First-principles data

TiRuPtAl [I-4m2] / PBEsol+DMFT / computed E$_{gap}$ 0.00 eV
Cs$_4$Br$_3$I [Cmmm] / evGW@r2SCAN / computed E$_{gap}$ 7.18 eV
PdP2 [C2/c], -2.4% uniaxial strain along [001], other dimensions held / B3PW91 / computed E$_{gap}$ 1.47 eV [observed: unstrained PdP2 (C2/c): band gap = 0.65 eV]
CaSnF$_6$ [P312] / GW (G₀W₀@PBE) / computed E$_{gap}$ 9.77 eV